Computed values

## La₂Mo₂O₇ (space group I4₁/a, no. 88)
r2SCAN+U results
O 2p orbital occupancy per atom: 4.8
band center ε_2p − E_VBM of occupied O states: -3.89 eV

## Rb₃Sc₂PaS₆ (space group C2/m, no. 12)
r2SCAN+rVV10 results
Rb 4p orbital occupancy per atom: 6.0
centroid of the occupied Rb 4p PDOS (EF = 0): -12.96 eV
Sc 3d orbital occupancy per atom: 1.6
Pa 6d orbital occupancy per atom: 2.5
Pa 5f orbital occupancy per atom: 1.8
centroid of the occupied Pa 5f PDOS (EF = 0): -1.75 eV

## CuAu6Zn2 (space group P42/mnm)
r2SCAN meta-GGA results
Cu 3d orbital occupancy per atom: 9.8
centroid of the occupied Cu 3d PDOS (EF = 0): -2.57 eV
Au 5d orbital occupancy per atom: 9.8
centroid of the occupied Au 5d PDOS (EF = 0): -4.71 eV
Zn 3d orbital occupancy per atom: 10
centroid of the occupied Zn 3d PDOS (EF = 0): -7.74 eV

## C5H6Cl2GaN (space group P-1)
r2SCAN+rVV10 results
N 2p orbital occupancy per atom: 3.5
band center ε_2p − E_VBM of occupied N states: -4.45 eV
H 1s orbital occupancy per atom: 0.8
band center ε_1s − E_VBM of occupied H states: -4.31 eV
Ga 4s orbital occupancy per atom: 0.9
band center ε_4s − E_VBM of occupied Ga states: -5.86 eV

## Au₃Sn₂Bi₂ (space group C2/m, no. 12)
r2SCAN+rVV10 results
Bi 6s orbital occupancy per atom: 1.9
centroid of the occupied Bi 6s PDOS (EF = 0): -11.01 eV
Bi 6p orbital occupancy per atom: 3.2
centroid of the occupied Bi 6p PDOS (EF = 0): -3.02 eV

## Sc₆Hf₃Zr (space group P2₁/m, no. 11)
r2SCAN meta-GGA results
Sc 3d orbital occupancy per atom: 1.8
centroid of the occupied Sc 3d PDOS (EF = 0): -0.97 eV
Hf 5d orbital occupancy per atom: 3.2
centroid of the occupied Hf 5d PDOS (EF = 0): -1.19 eV
Zr 4d orbital occupancy per atom: 3.2
centroid of the occupied Zr 4d PDOS (EF = 0): -1.06 eV

## K₄Co(PO₄)₂ (space group C2/m, no. 12)
r2SCAN+U results
O 2p orbital occupancy per atom: 5.1
band center ε_2p − E_VBM of occupied O states: -2.93 eV

## Y₂CoAs (space group Amm2, no. 38)
r2SCAN meta-GGA results
Y 4d orbital occupancy per atom: 2.1
centroid of the occupied Y 4d PDOS (EF = 0): -2.16 eV
Co 3d orbital occupancy per atom: 7.8
centroid of the occupied Co 3d PDOS (EF = 0): -2.01 eV
As 4s orbital occupancy per atom: 1.5
centroid of the occupied As 4s PDOS (EF = 0): -11.46 eV

## C₂₄H₂₈N₂O₆ (space group P1̄, no. 2)
r2SCAN+rVV10 results
C 2p orbital occupancy per atom: 2.8
band center ε_2p − E_VBM of occupied C states: -5.49 eV
H 1s orbital occupancy per atom: 0.6
band center ε_1s − E_VBM of occupied H states: -6.49 eV
O 2p orbital occupancy per atom: 4.6
band center ε_2p − E_VBM of occupied O states: -4.75 eV

## Sr₂AsH (space group P2₁/c, no. 14)
r2SCAN+rVV10 results
As 4s orbital occupancy per atom: 1.8
band center ε_4s − E_VBM of occupied As states: -8.97 eV
As 4p orbital occupancy per atom: 5.0
band center ε_4p − E_VBM of occupied As states: -0.86 eV
H 1s orbital occupancy per atom: 1.6
band center ε_1s − E_VBM of occupied H states: -3.04 eV

## BaHfSi₂O₇ (space group C2, no. 5)
r2SCAN meta-GGA results
Ba 5p orbital occupancy per atom: 5.9
band center ε_5p − E_VBM of occupied Ba states: -9.82 eV
Hf 5d orbital occupancy per atom: 1.7
band center ε_5d − E_VBM of occupied Hf states: -3.31 eV
Si 3p orbital occupancy per atom: 0.9
band center ε_3p − E_VBM of occupied Si states: -4.10 eV

## K₃NiBrF₆ (space group P4/mbm, no. 127)
r2SCAN+U results
F 2p orbital occupancy per atom: 5.6
band center ε_2p − E_VBM of occupied F states: -2.87 eV